## Zr substituting for Al at the Σ5 (210)[001] symmetric tilt grain boundary in CsCl-type NiAl, uniaxial tensile strain along the GB normal at 0 K with fixed transverse dimensions, one zirconium atom per 0.37 nm² of GB, bicrystal of 88 sites, 5.7 Å wide at its narrowest, 14 Å between GBs, strain measured from the undoped bicrystal's length
DFT (r2SCAN) results
distance between the Al-Ni neighbours that the load stretches most (at 0% strain): 2.84 Å
maximum void radius under 0% tensile strain, atomic radii not subtracted: 2.0 angstrom